Calculated properties

the perovskite phase of LaScO3 ((110) film at 0% biaxial strain, space group P-1, pseudocubic axes a ≤ b) was studied in DFT-PBEsol (remark: the same calculation in r2SCAN+rVV10 missed its lab check; r2SCAN+rVV10 missed a lab check of how strain shifts anatase's soft mode), where its soft TO mode frequency for E ∥ a equals 132 cm^-1, its ω_soft (E ∥ b) equals 155 cm^-1, its soft-mode frequency along the c axis equals 155 cm^-1, its soft-mode fraction of the ionic dielectric tensor component ε_ion,aa equals 0.60, its soft-mode share of the b-axis lattice permittivity equals 0.30 and its Δε_soft/ε_ion along c equals 0.28.
the dissociative attachment process e + NiPr → H + (CH3)2CN⁻ in the gas phase (parent molecule: isopropylnitrene) was studied in CCSD(T)//ωB97X-D3(BJ) (remark: not checked against measurements), where its thermodynamic threshold (T = 0 K) equals 0.61 eV.